{"compound": "a-InGaZnO4 (low density, 5.53 g/cc)", "system": "O atom (bonded to 1 In, 2 Ga and 1 Zn; 3.67 Å from the defect) at an O vacancy (charge +2; the missing O was bonded to 1 Ga and 3 Zn; nearest metals Ga at 2.3 Å, Zn at 2.6 Å, Zn at 3.1 Å, Zn at 3.5 Å and Ga at 3.6 Å)", "method": "r²SCAN", "remark": "not checked against measurements; a learned potential made the glass; without the cell's charged background, about 0.2 eV higher per unit of positive charge; with the core hole its sign may differ", "initial-state O 1s binding-energy shift (relative to its element's mean in the defect-free film) [eV]": -0.06, "initial-state O 1s binding-energy shift (relative to the same atom without the defect) [eV]": -0.21}